Compound, Symmetry, Functional, Calculated Eg (direct) [eV]
CaMg2Te3, "Immm, #71", GW (G0W0 from r²SCAN), 2.789